Simulation summary

monoclinic AlGaS2Se [Cm, no. 8] / HISS / theoretical minimum direct energy gap: 3.606 eV / reciprocal of the direction-averaged inverse hole effective mass: 0.956 m₀